PBEsol run on Zr2PbO3 (space group P-6m2) finished: lattice constant a = 3.131 Å, lattice constant c = 10.11 Å, density = 8.467 g/cm³, mean distance to the nearest neighbour = 2.324 Å, shortest distance from Pb to its first shell of neighbours = 3.008 Å, longest distance from Pb to its first shell of neighbours = 3.131 Å
r²SCAN run on Zr₃TiO₆S₂ (space group Pm) (remark: doubtful) finished: hole mass (harmonic mean over directions) = 0.912 m_e